First-principles data

* 3R-NbS2 [R3m], +2.25% shear strain between [0001] and [11-20]: revPBE density of states within about 0.2 eV of the Fermi level 0.861 states/eV per atom, mean Fermi velocity 2.486 10⁵ m/s
* ordered In0.25Ga0.5Al0.25As [#8], under uniaxial strain of +1.5% in the [001] direction, other dimensions fixed: LDA hole mass (harmonic mean over directions) 0.069 m_e, energy relative to the unstrained cell 2.021 meV/atom, uniaxial stress, positive in tension 1.895 GPa
* hcp Ru [#194]: r²SCAN elastic constant C13 187.4 GPa, elastic constant C33 698.8 GPa, elastic constant C44 200.9 GPa, Poisson's ratio (Hill average) 0.241, longitudinal speed of sound in a polycrystal 7.091 km/s, transverse speed of sound in a polycrystal 4.141 km/s [lab value: C13 = 168.2 GPa (hcp, single crystal, 298 K), C33 = 624.2 GPa (hcp, single crystal, 298 K, adiabatic), C44 = 189.2 GPa (hexagonal, single crystal, 293 K, ultrasonic), Poisson's ratio = 0.251 (hcp), longitudinal speed of sound = 6.534 km/s (298 K), transverse speed of sound = 3668 m/s (polycrystal, 293 K)]
* ordered MoSe0.25Te1.75 [#156]: optB88-vdW hole mass (harmonic mean over directions) 1.552 m_e
* Ru2WZr3Si3 [#38], +0.5% equibiaxial strain in (100): PBEsol lattice constant a 3.479 Å, lattice constant b 11.84 Å, lattice constant c 6.946 Å, density 8.637 g/cm³, mean distance to the nearest neighbour 2.569 Å, shortest distance from Ru to its first shell of neighbours 2.419 Å
* InNi2Sb [#71], at 6 GPa: PW91 density of states within about 0.2 eV of the Fermi level 0.527 states/eV per atom, mean Fermi velocity 4.752 10⁵ m/s
* stannite Cu2MnSnS4 [I-42m]: PBE formation energy -0.4 eV/atom
* LiTaO3 [P4/mbm]: PBE energy relative to the R3c structure 87.79 meV/atom